Simulation summary

ScCu8Sn3 (P3m1), neutral Sn-on-Cu antisite (site 2 of 4), 36-atom cell / HSE / mean density of states in a window of roughly ±0.4 eV centred on EF 0.286 states/eV per atom
ZnRh4La2Ge3 (No. 21), point defect As_{Ge} (4-fold site), 1 in 9 / r2SCAN+SOC / mean density of states in a window of roughly ±0.4 eV centred on EF 0.549 states/eV per atom
AlNi5Pt6 (No. 12) / PBEsol+SOC / mean density of states in a window of roughly ±0.4 eV centred on EF 1.382 states/eV per atom / largest on-site spin moment 0.542 Bohr magnetons / maximum on-site orbital magnetic moment (absolute value) 0.060 Bohr magnetons
Pt2Pd2CoFe5 (No. 25) / HSE (remark: doubtful: the cells may be in different spin or electronic states, so their differences needn't come from the stated change) / mean density of states in a window of roughly ±0.4 eV centred on EF 0.342 states/eV per atom / spin polarization P close to the Fermi level -46.08 %
SrLa2Ag2Al7 (C2/m), neutral Al vacancy (6-fold site), 36-atom cell / vdW-DF-cx / mean density of states in a window of roughly ±0.4 eV centred on EF 0.494 states/eV per atom
GaRh2CaSi (No. 107) / r2SCAN+D3(BJ) / mean density of states in a window of roughly ±0.4 eV centred on EF 0.376 states/eV per atom
Sn3Zr5C (No. 193) / SOGGA11 / mean density of states in a window of roughly ±0.4 eV centred on EF 0.560 states/eV per atom
A15 PtMo3 (No. 223) / GGA-PBEsol / mean density of states in a window of roughly ±0.4 eV centred on EF 0.993 states/eV per atom
NbTaCN (No. 156), point defect Cl_{N} (site 3 of 3), 1 in 12 / GGA-PBEsol / mean density of states in a window of roughly ±0.4 eV centred on EF 0.376 states/eV per atom
PdMgCa (No. 62) / LDA / mean density of states in a window of roughly ±0.4 eV centred on EF 0.416 states/eV per atom
WMo5C3 (Cm), neutral C vacancy (next to 4 Mo and 2 W), 36-atom cell / r2SCAN+SOC / mean density of states in a window of roughly ±0.4 eV centred on EF 0.472 states/eV per atom
TiHf4CN4 (No. 87), point defect Ti_{Hf}[0], 30-atom cell / GGA-PBEsol / mean density of states in a window of roughly ±0.4 eV centred on EF 0.333 states/eV per atom
Ba3In3Ga2 (P63/mmc), neutral Ga vacancy, 32-atom cell / r²SCAN / mean density of states in a window of roughly ±0.4 eV centred on EF 0.489 states/eV per atom
TiTaC2 (P-3m1) / LDA / mean density of states in a window of roughly ±0.4 eV centred on EF 0.276 states/eV per atom
Cu3La2Ge (No. 69), point defect Ge_{Cu}[0] (site 2 of 2), 36-atom cell / vdW-DF3-opt2 / mean density of states in a window of roughly ±0.4 eV centred on EF 0.671 states/eV per atom
Zn2EuGe2 (No. 139) / r²SCAN / mean density of states in a window of roughly ±0.4 eV centred on EF 0.577 states/eV per atom / spin polarization P close to the Fermi level 52.49 % / largest on-site spin moment 6.506 Bohr magnetons